Calculated properties

1. Zn6 cluster adsorbed on monolayer MoS$_{2}$, lowest-energy non-flat-lying structure: r²SCAN+rVV10 min. d(Zn–Zn), intracluster 2.54 Å, shortest distance to a surface S atom 2.82 Å, cluster charge by Bader (QTAIM) partitioning 0.56 e, Σm_Hirshfeld over the cluster atoms (spin only) 0.0 μ_B, cluster–support adhesion energy, E$_{adh}$ (gas-phase cluster fixed in the adsorbed geometry as reference, positive for binding) 1.33 eV